Computed values

## V2O5 in I-4, no. 82
r²SCAN+rVV10 results
formation energy from the elements: -2.45 eV atom⁻¹
measured: V2O5 (Pmmn): formation enthalpy = -370.6 kcal/mol, or -2.296 eV/atom (298.15 K)

## Hf3S4 in P6_3/mmc, no. 194
r2SCAN results
formation energy from the elements: -1.63 eV atom⁻¹

## Cs2LiAlAsP in P-1
r²SCAN+rVV10 results
formation energy from the elements: -0.70 eV atom⁻¹

## LiIr in P63/mmc
r²SCAN+rVV10 results
formation energy from the elements: -0.20 eV atom⁻¹

## Nd16C2O23 in P1, no. 1
r2SCAN results
formation energy from the elements: -3.35 eV atom⁻¹

## Sc3BO6 in Pnma
r2SCAN results
formation energy from the elements: -3.54 eV atom⁻¹

## Bi19Sb5Se36 in Pm, no spin
r²SCAN+rVV10 results
formation energy from the elements: -0.38 eV atom⁻¹

## Cu2NiHfTe8 in P-3m1, no. 164
r²SCAN+rVV10 results
formation energy from the elements: -0.26 eV atom⁻¹

## GdYFeSc3O6(O2)3 in P1, no. 1
r2SCAN results
formation energy from the elements: -2.80 eV atom⁻¹

## Mo63Rh9Al8 in P4/mmm, no. 123
r2SCAN results
formation energy from the elements: -0.18 eV atom⁻¹

## NaCd2ScHf2S8 in P2221
r²SCAN+rVV10 results
formation energy from the elements: -1.54 eV atom⁻¹

## Ac2Be2O5 in C2/c
r2SCAN results
formation energy from the elements: -3.33 eV atom⁻¹

## AgCu3TiTe4 in P-43m
r²SCANh results
formation energy from the elements: -0.40 eV atom⁻¹

## La3SnO in Pm-3m, no. 221
r²SCAN+rVV10 results
formation energy from the elements: -1.72 eV atom⁻¹

## Cu16In8Al7ReS32 in P-4, no. 81
HSE06 results
formation energy from the elements: -0.74 eV atom⁻¹

## Na3VSe4 in Pna2_1, no. 33
r²SCAN+rVV10 results
formation energy from the elements: -1.06 eV atom⁻¹